Calculated properties

## BiAuSe₂ (P3̄m1, No. 164)
HSEsol results
ΔEf: -0.1 eV atom⁻¹

## VF₂ (vanadium(II) fluoride) (P3̄1m, No. 162)
r²SCAN+U results
remark: the magnetic order is undecided
magnetic moment: 0.3 Bohr magnetons per atom

## Tl₃LuV₂O₈ (P3̄m1, No. 164)
r²SCAN+rVV10 results
ρ: 7.40 g/cm3
E_compound − E_competing phases: 14 meV per atom
atomisation energy per atom: 5.53 eV atom⁻¹

## La₂CoGaO₆ (P2₁/m, No. 11)
r²SCAN+U results
atomic volume: 11 Å^3/atom

## K₃Nb₃O₆(BO₃)₂ (P31m, No. 157)
r²SCAN results
ΔEf: -2.7 eV atom⁻¹

## ThGeTe4 (Cmc21)
r²SCAN+rVV10 results
magnetic moment: 0.0 Bohr magnetons per atom

## Ac₃Au₃Sb₄ (I4̄3d, No. 220)
r²SCAN+rVV10 results
calculated bandgap energy: 0.8 eV

## AsHBr2 (P21)
r²SCAN+D4 results
atomic volume: 25 Å^3/atom

## Hg₂AlF₄ (I4/mmm, No. 139)
GGA-PBE results
magnetic moment: 0.0 Bohr magnetons per atom

## CsVCl₃ (cesium vanadium trichloride) (P6₃/mmc, No. 194)
r²SCAN+U results
ρ: 3.44 g/cm3
E_compound − E_competing phases: -59 meV per atom

## alpha-germanium monoselenide (Pnma, No. 62)
HSE06 with spin-orbit coupling results
direct–fundamental bandgap difference ΔEg in HSE06 with SOC: 0.00 eV

## Li₃Mn₂ZnAs₃ (P3m1, No. 156)
HSE results
calculated Eg (direct): 2.14 eV